Calculated properties

Pt3Co (R-3m, no. 166) by r²SCAN → N(EF) with SOC 0.92 per eV per atom, atomization energy per atom with SOC 5.09 eV per atom
ordered Hf1.5Ti1.5In (Pmmm, no. 47) by r²SCAN → N(EF) with SOC 0.73 per eV per atom
SnAu2RhBa8 (P2/m, no. 10) by r²SCAN → N(EF) with SOC 0.84 per eV per atom
Ga2AuRh4Cr (P4/mmm, no. 123) by r²SCAN → N(EF) with SOC 0.37 per eV per atom
ordered VW0.5Mo0.5 (F-43m, no. 216) by r²SCAN → N(EF) with SOC 0.89 per eV per atom
Ba2IrPtAl4 (Amm2) by r²SCAN → N(EF) with SOC 0.54 per eV per atom
Sr3In2Sn (Cmmm) by r²SCAN → N(EF) with SOC 0.31 per eV per atom
ZrIr7 (Fm-3m) by r²SCAN → N(EF) with SOC 0.65 per eV per atom, atomization energy per atom with SOC 6.67 eV per atom